Computed values

Compound, Space group, Case, experimental value, Theory, Remark, Result
Ti₄Mo₅Al, "P4/mmm, No. 123", -, -, PBEsol+DMFT, -, computed bandgap 0.0 eV
Ta₅Al, "C2/m, No. 12", under 9 GPa pressure, -, HSE, -, computed bandgap 0.0 eV
HgCN₂, "P2₁/c, No. 14", -, "HgCN2 (phase not stated): formation enthalpy = 276 kJ/mol, or 0.715 eV/atom (298 K)", r2SCAN+rVV10, doubtful: it includes the strain energy of another functional's geometry, formation energy from the elements 0.4 eV atom⁻¹
Mg₂Sc₂Pd₃Pt₉, "Cm, No. 8", "Cm-ordered, unlike-pair fraction 33%", -, BEEF-vdW, doubtful: it includes the strain energy of another functional's geometry, total-energy difference E − E(ordered I4/mmm) 5.046 meV/atom
NaLi₂IrH₆, "P3̄m1, No. 164", -, -, RPA@r2SCAN, -, formation energy from the elements -0.4 eV atom⁻¹
CoNiGa₂, "P4/mmm, No. 123", "P4/mmm-ordered, unlike-pair fraction 33%", -, GGA-PBEsol, -, average volume per atom 12 A^3/atom
Cd2GaBiO6, R3, -, -, WC, -, average volume per atom 12 A^3/atom
CdHg2Zn2Se5, R3m, -, -, MACE-MPA-0+D3(BJ) (machine-learned potential), -, lowest optical phonon frequency at Γ (imaginary shown as negative) 12.99 cm⁻¹